DFT results

Task: estimate the DFT-PBEsol result for the (110) surface of Na5Cl4Br (space group C2/m) (11.4 Å film).
Answer: electron affinity 2.04 eV

Q: What does DFT-PBEsol give for a 2D sheet of MnPt$_3$O$_8$?
A: The electron affinity is 6.07 eV.

Q: What does DFT-r2SCAN give for a Cs$_2$HgClBr$_3$(100) slab (space group Immm, #71) (5.4 Å thick film)?
A: The electron affinity is 3.70 eV.

Q: What does DFT-HSE06 give for a 2D sheet of Hf$_2$ZrS$_4$Se$_2$ (remark: doubtful)?
A: The electron affinity is 4.84 eV.

Task: estimate the DFT-HSE06 result for a CdHg$_2$S$_2$Se(010) slab (space group Cmc2$_1$, #36) (10.9 Å thick film).
Answer: electron affinity 4.63 eV

Task: estimate the r²SCAN+rVV10 result for a 2D sheet of MnAs$_2$F$_{12}$ (space group P-1, #2) (1L).
Answer: electron affinity 5.22 eV

Task: estimate the DFT-PBEsol result for a Na$_3$BiO$_4$(110) slab (space group P2/c, #13) (8.5 Å thick film) (remark: doubtful: the cell's symmetry or starting geometry may have kept it from a lower structure).
Answer: electron affinity 4.21 eV

Task: estimate the DFT-PBEsol result for an ordered Cd$_{0.4}$Zn$_{0.6}$S$_{0.6}$Se$_{0.4}$(11-20) slab (space group R3m, #160) (8.0 Å thick film).
Answer: electron affinity 4.07 eV

Q: What does vdW-DF-cx give for a strontium zinc oxide(11-20) slab (space group R-3m, #166) (5.7 Å thick film)?
A: The electron affinity is 1.73 eV.

Q: What does HISS give for a lithia(001) slab (space group P4$_2$/mnm, #136) (4.6 Å thick film)?
A: The electron affinity is 1.57 eV.

Task: estimate the r²SCAN+rVV10 result for a 2D sheet of HfSn$_4$SSe$_9$ (remark: doubtful).
Answer: electron affinity 5.55 eV

Q: What does HISS give for a 2D sheet of TiSnS$_3$Se (space group Cm, #8) (2 layers thick) (remark: doubtful)?
A: The electron affinity is 6.40 eV.

Task: estimate the HISS+SOC result for the (010) surface of Ca2MgWO6 (space group P21/c) (11.1 Å film).
Answer: electron affinity 2.79 eV

Task: estimate the HSEsol result for a neutral tellurium-site vacancy (VTe) (site 3 of 9) in a sheet of Sc$_2$Bi$_2$Sb$_2$Te$_9$ (30 atoms/cell) (remark: doubtful).
Answer: electron affinity 4.73 eV

Task: estimate the DFT (LDA) result for a CsAgSnCl$_6$(11-20) slab (space group P312, #149) (6.8 Å thick film).
Answer: electron affinity 5.19 eV

Q: What does HSEsol give for a RbLaSe$_2$(11-20) slab (space group R-3m, #166) (8.8 Å thick film)?
A: The electron affinity is 1.91 eV.

Task: estimate the PBEsol+D3 result for a 2D sheet of CuSe$_2$Cl (space group P2$_1$/c, #14) (1L).
Answer: electron affinity 4.69 eV

Q: What does DFT-PBEsol give for an aluminum oxide(110) slab (space group C2/c, #15) (9.3 Å thick film)?
A: The electron affinity is 4.02 eV.
In experiments on Al2O3 (phase not stated), the electron affinity is 1.92 eV.

Q: What does DFT-HSE06 give for a CuAlF$_6$(11-20) slab (space group R-3, #148) (4.8 Å thick film)?
A: The electron affinity is 9.05 eV.

Q: What does DFT (LDA) give for an ordered Ga$_{0.5}$Al$_{0.5}$As$_{0.5}$Sb$_{0.5}$(100) slab (space group Pmm2, #25) (10.5 Å thick film)?
A: The electron affinity is 4.49 eV.

Task: estimate the DFT-r2SCAN result for an ordered GeSe$_{0.5}$Te$_{0.5}$(010) slab (space group Cm, #8) (4.0 Å thick film).
Answer: electron affinity 4.03 eV

Q: What does DFT (LDA) give for a SnBiSe$_3$(010) slab (space group P2$_1$/m, #11) (4.0 Å thick film)?
A: The electron affinity is 4.81 eV.

Q: What does DFT-HSE06 give for a Ca$_3$Cu$_2$O$_5$(010) slab (space group Immm, #71) (5.7 Å thick film) (remark: doubtful: this k-mesh is coarse for a metal)?
A: The electron affinity is 3.45 eV.

Task: estimate the DFT-PBEsol result for a 2D sheet of TiSn$_2$Pt$_2$Se$_{10}$.
Answer: electron affinity 5.38 eV